Calculated properties

Crystal & Symmetry & Case & Functional & Result \\
\hline
Cu9ZnGa2 & No. 123 & - & PET-OMat-S (machine-learned potential) & VRH shear modulus G 41.05 GPa; VRH-averaged elastic modulus E 110.4 GPa; elastic stiffness coefficient c11 142.9 GPa; elastic stiffness coefficient c12 106.5 GPa; elastic stiffness coefficient c13 106.9 GPa; elastic stiffness coefficient c33 143.0 GPa \\
Ti3Rh6In2Sn & No. 71 & - & MACE-MPA-0 (machine-learned potential) & VRH shear modulus G 73.13 GPa; VRH-averaged elastic modulus E 193.2 GPa; polycrystalline Poisson's ratio ν (Hill average) 0.321; polycrystalline longitudinal sound velocity 5.348 km/s; polycrystalline shear wave velocity 2.747 km/s; Debye temperature from elastic constants 364.7 K \\
CrFe6Ge6 & No. 191 & - & PET-OMat-S (machine-learned potential) & VRH shear modulus G 76.98 GPa; VRH-averaged elastic modulus E 192.4 GPa; elastic stiffness coefficient c11 238.4 GPa; elastic stiffness coefficient c12 102.9 GPa; elastic stiffness coefficient c13 50.71 GPa; elastic stiffness coefficient c33 267.0 GPa \\
MgCd2ZnS4 & No. 111 & in the MgCd2ZnSe4 lattice & GAM & VRH shear modulus G 18.04 GPa; VRH-averaged elastic modulus E 42.89 GPa; elastic stiffness coefficient c11 42.58 GPa; elastic stiffness coefficient c12 13.01 GPa; elastic stiffness coefficient c13 13.26 GPa \\